Computed values

The reaction O-H* + SiMe3(NMe2) → O-SiMe3* + HNMe2 (first ligand exchange) on alpha-cristobalite SiO2 (101) surface, single silanol coverage 4.9 /nm² (1.63 nm² surface cell) was studied in HSE06-D3(BJ)//r2SCAN+rVV10 (remark: not checked against measurements), where its adsorption energy before reaction (negative if bound) equals -1.05 eV, its reaction energy (from the separated reactants to the separated products) equals -1.07 eV, its reaction energy (from the separated reactants to the adsorbed products, before desorption) equals -1.89 eV and its desorption energy of the gaseous product equals 0.82 eV.
The reaction NH3(g) → NH2* + H* (dissociative adsorption) at two neighbouring top atoms (bare Si and bare Si) on otherwise H-covered Si(111) (1.15 nm² cell) was studied in r2SCAN+rVV10 (remark: not checked against measurements), where its adsorption energy before reaction (negative if bound) equals -1.42 eV and its reaction energy (from the separated reactants to the product) equals -2.55 eV.